DFT results

| Compound | Symmetry | System | Functional | Result |
|---|---|---|---|---|
| GaTe | - | freestanding sheet | DFT (LDA) | computed direct band gap 1.832 eV |
| Fe2Sb2PS | Pm | - | DFT (LDA) | E_form -0.33 eV per atom |